First-principles data

## alpha-quartz silica, S<sub>O</sub>–Al<sub>Si</sub> pair, charge +2, spin 1/2, about C1 symmetry, nucleus: S with 1 O at 1.58 Å and 1 Si at 2.35 Å, part of the defect and with the most spin
DD-PBE0 on HSE06 geometries results
remark: the sign means little, as η is near 1
³³S quadrupolar coupling constant C<sub>Q</sub>: -36.3 MHz

## interstitial O in amorphous InGaZnO4 of low density (5.53 g/cm³), at a site where it rests at charge 0 as a peroxide ion, with O bonded to Zn at 1.89 Å, In at 2.10 Å, and O bonded to Ga at 1.88 Å, Zn at 2.13 Å
r²SCAN results
remark: a learned potential made the glass; not checked against measurements, and a related check on crystals missed; a single hole may be bound too weakly; one site in one model; the holes would rather be in the valence band
charge-state transition level (0/-1) under the CBM: 1.35 eV
charge-state transition level (0/-1) referenced to the VBM: -0.10 eV

## Ge(111) slab with a single H atom adsorbed on every top-layer atom, gain peak (mostly the umbrella of CH3 bonded to Si) in the infrared difference spectrum (after less before, reacting groups only, field normal to the surface, 20 cm-1 line width) of the step Ge-H* + SiMe3(NMe2) → Ge-SiMe3* + HNMe2, cell covering 1.2 square nanometres
r2SCAN+rVV10 results
remark: the product may have lower forms
harmonic frequency: 1269 cm-1

## β-Ga<sub>2</sub>O<sub>3</sub>, clean (010) surface, ordered monolayer of the thiol C6H6S (R-SH → RS* + H*, R = phenyl, H* on a surface anion), coverage 4.37 molecules nm⁻², 3 per surface cell
rev-vdW-DF2 results
remark: this kind of calculation missed its lab check
ML thickness (top atom of uncoated substrate to top atom of film, leaving out H): 5.3 angstrom